Calculated properties

Si2Te in Cmcm, face: (1 0 0) | r2SCAN+D4 | area fraction of {100} facets in the Wulff shape 0.0 %
nitratine (nitrate of soda), face: (1 0 0) | r2SCAN | area fraction of {100} facets in the Wulff shape 0.0 %
Pd5B2 in C2/c, monoclinic, face: (1 0 0) | r2SCAN | area fraction of {100} facets in the Wulff shape 4 %